DFT results

crystal	space group	functional	theoretical band gap [eV]
C12H8CdN8	C2/c	HSE06	3.3
AuIrF$_6$	P$\bar{1}$, no. 2	HSE06	1.8
Mg3Hf2TiN6	C2/m	HSE06	1.8
Sc$_2$GeSe	R$\bar{3}$m, no. 166	HSE06	0.0
RbIn$_5$Br$_6$	C2/m, no. 12	r²SCAN+rVV10	1.7
RbNa$_2$PbF$_8$	P2/m, no. 10	HSE06	4.5
Rb$_4$LaCe$_3$S$_8$	R$\bar{3}$m, no. 166	HSE06	3.0
Fe$_6$Ni$_5$Pt	Cmmm, no. 65	r2SCAN	0.0